Within rev-vdW-DF2, NaAg4Sb2 (R-3m) (uniaxial strain ε = +3% along [1-100]) is found to have a density of states within about 0.2 eV of the Fermi level of 0.312 states/eV per atom, an energy relative to the unstrained cell of 1.947 meV/atom and a uniaxial stress, positive in tension of 0.818 GPa.